Calculated properties

amorphous In-Ga oxide (In:Ga = 1:5), In atom (bonded to 6 O; 3.42 Å from the defect) (the higher in coupling of 2 such) at interstitial H (charge -1; as H on metal; nearest metals Ga at 1.6 Å, Ga at 2.9 Å, In at 3.4 Å, In at 3.4 Å and Ga at 3.5 Å) by r²SCAN (remark: such values missed their lab check, which had only other elements; a learned potential made the glass; usually not the lowest form at this charge; the sign means little, as η is near 1) => quadrupole coupling C_Q of ¹¹⁵In -156 MHz, field-gradient asymmetry η 0.99